Simulation summary

monoclinic Rh2BaSi9 (space group C2/c) / r2SCAN with spin–orbit coupling (remark: The undoped crystal's own electrons and holes change the coefficient by 10 μV/K or more up to 10¹⁹ per cm³ at 300 K, up to 10²⁰ at 600 K and up to 10²⁰ at 900 K, and the second set's often at heavier doping and lower temperature too. Those values hang on the gap, and on giving electrons and holes the same relaxation time. HSE06 gives these bands a gap of 0.33 eV) / thermoelectric power of the undoped crystal at 600 K with density-of-states scattering 4 μV K⁻¹
hexagonal YbSrSi4N7 (space group P6_3mc) / r2SCAN and HSE06 / ionic part of the relative permittivity 9.66 / highest infrared-active longitudinal optical mode frequency 1078 cm⁻¹
orthorhombic C6H3ClN3S2Se2 (space group P2_12_12_1) / r2SCAN+rVV10 / calculated band gap 0.40 eV
tetragonal NiFe2Ti3 (space group P4/mmm) / r2SCAN with spin–orbit coupling / Fe orbital magnetic moment (spin quantization axis along c) 0.025 Bohr magnetons / m_orb(Fe) for M ∥ a 0.025 Bohr magnetons
β-gallium(II) sulfide, mobile holes (h⁺) / HSE06 with spin–orbit coupling / maximum S²σ/τ at 900 K 31 ×10¹⁰ W/(m K² s)
tetragonal RhCo2Ta (space group P4/mmm) / r2SCAN with spin–orbit coupling / magnetic anisotropy constant K 3.02 MJ/m³ / E_MAE 0.49 meV per magnetic atom / anisotropy field 19 T / hardness parameter κ 4.78 / theoretical maximum energy product 33 kJ/m³
monoclinic CrTlGeSe3 (space group P2_1/m) / r2SCAN with spin–orbit coupling / Cr orbital moment for magnetization along the b axis -0.002 Bohr magnetons / mL(Cr) with the spin axis along [0.68 0 1] -0.003 Bohr magnetons
FeH2P2O7 (space group C2/c), at 600 K / r2SCAN+U / lattice thermal conductivity 2.2 W/(m·K) / lattice contribution to thermal conductivity in the isotopically pure limit 2.2 W/(m·K) / lattice thermal diffusivity (D_lat) 0.71 mm²/s / heat-capacity-weighted anharmonic phonon linewidth as a percentage of frequency 5.4
tetragonal GaOsSc2 (space group P4/mmm) / r2SCAN / principal EFG component Vzz at the Os site 18.3 ×10²¹ V/m² / quadrupole asymmetry parameter for osmium 0.00
SrLaAgTe2S (space group Cmcm) / HSE06 with spin–orbit coupling / a-axis Seebeck coefficient αa (undoped, T = 600 K) 13 μV K⁻¹ / Seebeck coefficient Sb of the undoped material at 600 K 160 μV K⁻¹ / intrinsic c-axis thermopower at 600 K -430 μV K⁻¹
tetragonal CoMn2CrN (space group P4/mmm) / r2SCAN / principal EFG component Vzz at the N site -1.84 ×10²¹ V/m² / quadrupole asymmetry parameter for nitrogen 0.00 / absolute value of the nuclear quadrupole coupling constant of nitrogen 0.909 MHz / frequency of the uppermost N NQR line 0.681 MHz
Ba8NiAu2Zn (space group P2/m), 197Au Mössbauer spectrum / r2SCAN / quadrupolar splitting for Au 0.24 mm/s / principal EFG component Vzz at the Au site 2.16 ×10²¹ V/m² / quadrupole asymmetry parameter for gold 0.52
FeGaAl (space group I4mm) / r2SCAN (remark: With all its spins parallel, the crystal lies 140 meV per spin above this order in r2SCAN, which is far less than in the model. So its spins don't follow the model, and none of these values can be relied on) / antiferromagnetic transition temperature 370 K / mean-field critical temperature 855 K
monoclinic AgFeSe2O8 (space group C2/m), at 300 K / r2SCAN+U / κph ∥ b 2.0 W/(m·K)
RbHgF3 (100) [Pm-3m]/CuRhO2 (10-14) [R-3m] / r2SCAN+rVV10 with HSE06 band edges / valence band offset ΔEv (positive if lower in CuRhO2) -0.58 eV / conduction band offset ΔEc (positive if lower in CuRhO2) -0.62 eV
glassy Ge24Te44Se32 / r2SCAN with HSE06's shift (remark: a learned potential made the glass; this method missed its lab check) / refractive index at 1550 nm 3.307
NiAuO2 (space group P63/mmc) / r2SCAN+U / absolute value of the nuclear quadrupole coupling constant of gold 361 MHz / frequency of the uppermost Au NQR line 181 MHz
CsPd2F6 (space group Fd-3m) / r2SCAN / spin-wave stiffness coefficient 103 meV Å² / A_exch 0.79 pJ/m
rhombohedral In4PtPd3 (space group R3) / r2SCAN / principal EFG component Vzz at the Pt site 0.01 ×10²¹ V/m²
orthorhombic BeZn2O3 (space group Imm2), substitutional vanadium on the zinc site / r2SCAN with HSE06 band edges (remark: further charges may be stable) / E_ZPL (hole capture, initial charge +1) 1.83 eV
Sc4NiIrCu2 (space group R-3m) / r2SCAN / principal EFG component Vzz at the Ir site -2.01 ×10²¹ V/m² / quadrupole asymmetry parameter for iridium 0.00 / absolute value of the nuclear quadrupole coupling constant of iridium 39.7 MHz / frequency of the uppermost Ir NQR line 19.9 MHz
TeO2 (110) [P4_12_12]/SrCl2 (110) [Fm-3m] stack / r2SCAN+rVV10 / interface dipole Δ -0.86 eV
glassy La20Al20O60, Bi_{La} center, mean over sites / r2SCAN (remark: the same calculation in HSE06 failed its lab check; a learned potential made the glass) / charge-state transition level (0/+1) referenced to the VBM 0.14 eV / charge-state transition level (−1/0) referenced to the VBM 3.25 eV
monoclinic SnMnCu2Te2Se2 (space group C2) / r2SCAN+rVV10 / single-axis rms displacement u_rms (Cu, 0 K) 0.054 Å / single-axis rms displacement u_rms (Mn, 0 K) 0.052 Å / single-axis rms displacement u_rms (Sn, 0 K) 0.040 Å / single-axis rms displacement u_rms (Te, 0 K) 0.041 Å / single-axis rms displacement u_rms (Se, 0 K) 0.045 Å